Calculated properties

Formula & Symmetry & Method & Remark & Cs$_2$GeCl$_3$Br–Rb$_2$GeCl$_3$Br mixing energy (I4mm endmembers as reference) [meV per atom] \\
\hline
Br1 Cl3 Cs1 Ge1 Rb1 & Amm2, no. 38 & rSCAN & doubtful: it includes the strain energy of another functional's geometry & 2.039 \\
ordered Cs$_{0.5}$Rb$_{1.5}$GeCl$_3$Br & Amm2, no. 38 & DFT-HSE06 & - & -0.823 \\
ordered Cs$_{1.5}$Rb$_{0.5}$GeCl$_3$Br & Amm2, no. 38 & GAM & doubtful: the cell and its end members may not have kept one structure & -1.277 \\